Calculated properties

formula	space group	observed	theory	result
Ag1 La1 O2	R-3m	-	r2SCAN meta-GGA	D_calc 5.95 g cm⁻³; energy above the convex hull of competing phases 23 meV/atom; cohesive energy of the solid 5.49 eV atom⁻¹
In2 Pt3 S2	R-3m	-	r2SCAN meta-GGA	D_calc 10.77 g cm⁻³; cohesive energy of the solid 4.45 eV atom⁻¹; density of states at the Fermi energy 0.308 per eV per atom
Ti3Mo3Al2	R32	-	r2SCAN+rVV10	D_calc 6.47 g cm⁻³; energy above the convex hull of competing phases 57 meV/atom; cohesive energy of the solid 5.31 eV atom⁻¹; density of states at the Fermi energy 0.94 per eV per atom
B2 NiSi	Pm-3m	NiSi (B31 (MnP type), Pnma): density = 5.86 g/cm³	r2SCAN meta-GGA	D_calc 6.57 g cm⁻³; energy above the convex hull of competing phases 239 meV/atom; cohesive energy of the solid 4.90 eV atom⁻¹; density of states at the Fermi energy 0.21 per eV per atom
Na1 P1 Sr1	P4/nmm	-	r2SCAN meta-GGA	D_calc 3.06 g cm⁻³; energy above the convex hull of competing phases 26 meV/atom; cohesive energy of the solid 3.05 eV atom⁻¹
Ca2 Pt1 Te1	Fm-3m	-	r2SCAN meta-GGA	D_calc 6.70 g cm⁻³; cohesive energy of the solid 4.18 eV atom⁻¹
CaCu3Zn2	P6/mmm	-	GGA-PBEsol	D_calc 6.53 g cm⁻³; density of states at the Fermi energy 0.35 per eV per atom
alpha-SnO	P4/nmm	density = 6.45 g/cm³ (tP4)	optB86b-vdW	D_calc 6.31 g cm⁻³; energy above the convex hull of competing phases -31 meV/atom
HfAl2	Cmmm	HfAl2 (P63/mmc): density = 7.532 g/cm³ (X-ray)	GGA-PBEsol	D_calc 7.45 g cm⁻³; density of states at the Fermi energy 0.31 per eV per atom
Ba1 O8 Tl4 V2	I41/a	-	r2SCAN meta-GGA	D_calc 6.90 g cm⁻³; energy above the convex hull of competing phases 34 meV/atom; cohesive energy of the solid 4.90 eV atom⁻¹
Li2 N1 O2 P1	Cmc21	-	r2SCAN meta-GGA	D_calc 2.64 g cm⁻³; energy above the convex hull of competing phases -7 meV/atom; cohesive energy of the solid 4.89 eV atom⁻¹
As	Pm-3m	As (R-3m): cohesive energy = 69 kcal/mol, or 2.99 eV per atom; As (grey, R-3m): density = 5.727 g/cm³ (298 K)	r2SCAN meta-GGA	D_calc 6.28 g cm⁻³; cohesive energy of the solid 2.71 eV atom⁻¹; density of states at the Fermi energy 0.394 per eV per atom
B4 Gd1 Nd3 O12	P1	-	r2SCAN meta-GGA	D_calc 5.65 g cm⁻³; energy above the convex hull of competing phases 8 meV/atom
Ba1 Ga1 Ge1	P3m1	-	GGA-PBEsol	D_calc 5.75 g cm⁻³; density of states at the Fermi energy 0.49 per eV per atom
Li2SrHg	Fm-3m	-	r2SCAN meta-GGA	D_calc 5.23 g cm⁻³; energy above the convex hull of competing phases 118 meV/atom; cohesive energy of the solid 1.54 eV atom⁻¹; density of states at the Fermi energy 0.80 per eV per atom
B4 Ta1 Ti2	Imm2	-	r2SCAN meta-GGA	D_calc 7.69 g cm⁻³; energy above the convex hull of competing phases 1 meV/atom; cohesive energy of the solid 6.99 eV atom⁻¹; density of states at the Fermi energy 0.26 per eV per atom